With MACE-MPA-0 (machine-learned potential), we obtain for Nb4Co4Ga2SbAs (#82) a bulk modulus of 177 GPa.
Calculations on Y5AuCu4 (#123) with MACE-MPA-0 (machine-learned potential) yield a bulk modulus of 72 GPa.
Calculations on Ti3W2Zn (#123) with DFT-PBEsol yield a bulk modulus of 163 GPa.
With rVV10, we obtain for MnNi2S6 (C2/m) a bulk modulus of 44 GPa.
With DFT-PBEsol, we obtain for Ba6O5F (#12) a bulk modulus of 73 GPa.
Calculations on H2MgHgO2F2 (#6) with DFT-PBEsol yield a bulk modulus of 78 GPa.
With DFT-PBEsol, we obtain for MgHgZn2Se4 (#8) a bulk modulus of 55 GPa.
With SevenNet-l3i5 (machine-learned potential), we obtain for Sr3Zn6Al3Si2Ge (#5) a bulk modulus of 55 GPa.